{"compound": "Pb3Pd12Hf", "space_group": "P4/mmm", "method": "r2SCAN", "net magnetization [μB/atom]": 0.00}
{"compound": "In3Te4", "space_group": "R-3m", "method": "optB86b-vdW", "net magnetization [μB/atom]": 0.00}
{"compound": "ZnIr3Sc4", "space_group": "I4/mmm", "method": "r2SCAN", "net magnetization [μB/atom]": 0.00}
{"compound": "In2La5Ge", "space_group": "I4/mcm", "method": "r2SCAN", "net magnetization [μB/atom]": 0.17}
{"compound": "Hg6EuNa", "space_group": "P-6m2", "method": "r2SCAN", "net magnetization [μB/atom]": 0.91}
{"compound": "HfSc2N3", "space_group": "C2/m", "method": "r2SCAN", "net magnetization [μB/atom]": 0.00}
{"compound": "La4O4Se3", "space_group": "Amm2", "method": "HSE06", "net magnetization [μB/atom]": 0.00}
{"compound": "Pt7Ca8SiF48", "space_group": "R-3", "method": "r²SCAN0", "net magnetization [μB/atom]": 0.00}
{"compound": "Cd3Y2Si", "space_group": "Pmc21", "method": "r2SCAN", "net magnetization [μB/atom]": 0.00}
{"compound": "CaSrNaSi4O10F", "space_group": "P-1", "method": "r2SCAN", "net magnetization [μB/atom]": 0.00}
{"compound": "GaLa3Ca3Si2", "space_group": "P-62m", "method": "r²SCAN+rVV10", "net magnetization [μB/atom]": 0.22}
{"compound": "MoSi", "space_group": "P4/nmm", "method": "PBEsol", "net magnetization [μB/atom]": 0.00}
{"compound": "Ti4CN", "space_group": "Imma", "method": "r2SCAN", "remark": "the magnetic order is undecided", "net magnetization [μB/atom]": 0.08}
{"compound": "Sn2Pd3Sb", "space_group": "Cmcm", "method": "r²SCAN+rVV10", "net magnetization [μB/atom]": 0.00}
{"compound": "Au4CdGe2S7", "space_group": "Cc", "method": "r2SCAN", "net magnetization [μB/atom]": 0.00}
{"compound": "Ga8CoSm2", "space_group": "P4/mmm", "method": "PBEsol", "remark": "4f moments left out", "net magnetization [μB/atom]": 0.00}
{"compound": "Ga3Ba2Ge", "space_group": "Fmmm", "method": "r2SCAN", "net magnetization [μB/atom]": 0.00}
{"compound": "Cu5Na2Si4O14", "space_group": "P-1", "method": "r²SCAN+U", "net magnetization [μB/atom]": 0.00}
{"compound": "PdBe31O32", "space_group": "P1", "method": "r2SCAN", "remark": "the magnetic order is undecided", "net magnetization [μB/atom]": 0.03}
{"compound": "Er2Si2O7", "space_group": "C2/m", "method": "r2SCAN", "remark": "4f moments left out", "net magnetization [μB/atom]": 0.00}
{"compound": "Pr2Cu2Sn3", "space_group": "Cmcm", "method": "r²SCAN+rVV10", "remark": "4f moments left out", "net magnetization [μB/atom]": 0.00}
{"compound": "Al5Sb3Te3", "space_group": "Cm", "method": "r²SCAN+rVV10", "net magnetization [μB/atom]": 0.00}
{"compound": "Dy3GaO6", "space_group": "Cmc21", "method": "HSE06", "remark": "4f moments left out", "net magnetization [μB/atom]": 0.00}
{"compound": "K2Pt(CN)4 (dipotassium tetracyanoplatinate)", "space_group": "Pccn", "method": "r²SCAN+rVV10", "net magnetization [μB/atom]": 0.00}
{"compound": "Ca5Rh", "space_group": "Pnma", "method": "r2SCAN", "net magnetization [μB/atom]": 0.00}
{"compound": "CrSmTeO6", "space_group": "P-31c", "method": "r²SCAN+U", "remark": "4f moments left out", "net magnetization [μB/atom]": 0.00}
{"compound": "BeGeAsP", "space_group": "I212121", "method": "HSE06", "net magnetization [μB/atom]": 0.00}
{"compound": "Bi2AgHo", "space_group": "P4/nmm", "method": "r²SCAN+rVV10", "remark": "4f moments left out", "net magnetization [μB/atom]": 0.00}
{"compound": "Ta2MnAl3", "space_group": "P63/mmc", "method": "r²SCAN+rVV10", "net magnetization [μB/atom]": 0.00}
{"compound": "cadmium metagermanate ilmenite", "space_group": "R-3", "method": "r²SCAN+rVV10", "net magnetization [μB/atom]": 0.00}
{"compound": "Sc4PS2", "space_group": "Cmcm", "method": "r2SCAN", "net magnetization [μB/atom]": 0.00}
{"compound": "rock-salt NbC", "space_group": "Fm-3m", "method": "r2SCAN", "net magnetization [μB/atom]": 0.00}